r²SCAN gives Al3Ga3Zn (space group P63/m, no. 176) a L* (CIELAB colour) of 99, a CIELAB a* of 0.00, a CIELAB b* of 0.00 and a metric chroma C*ab of 0.00. r²SCAN gives AuH3Pd6 (space group P1, no. 1) an ωp of 4.96 eV, an rms electron group velocity at EF of 6.55 ×10⁵ m/s, a ρλ of 13.8 ×10⁻¹⁶ Ω m², a ħω_p,min of 4.78 eV, a maximum plasma frequency of 5.08 eV and a product of resistivity and electron mean free path along the most favourable axis of 13.2 ×10⁻¹⁶ Ω m².